First-principles data

At the r2SCAN+U level, MnPtSbO6 (C2/c) (remark: may be too low, without LO-TO splitting) shows a max. phonon frequency of 665 1/cm.